Calculated properties

Mn3Ge (space group Pm-3n), +2% uniaxial strain along [001], other dimensions held / DFT (PBEsol) / average nearest-neighbor distance ⟨dNN⟩ 2.308 angstrom / d_min(Mn–first shell) 2.225 angstrom / largest Mn–ligand distance in the first coordination shell 2.778 angstrom
Au2CuGe3 (space group P-3m1), on the lattice of Au2CuSn3 / DFT (PBE) / average nearest-neighbor distance ⟨dNN⟩ 2.757 angstrom / average distance from the Ge site to its 6 nearest neighbors 2.855 angstrom